Computed values

At the HSE06+D3(BJ) level, an N vacancy with added F near the interface of h-BN on monolayer WSe2 (1.9 Å into the h-BN from interface 1) (remark: one site in one model; includes a wider rearrangement of the stack; not checked against measurements) shows a binding energy (positive if bound) relative to interstitial F 3.3 Å into the h-BN (Fermi level at the VBM of monolayer WSe2) of 3.26 eV.